Calculated properties

| Compound | Symmetry | System | Method | Computed largest gap near E_F [eV] | Computed ε(lowest unoccupied) − ε(highest occupied) [eV] |
|---|---|---|---|---|---|
| Ga3PAs2 | P3m1 | neutral Ga self-interstitial (Ga_i), simulation box of 24 atoms | r2SCAN+D3(BJ) | 0.526 | 0.000 |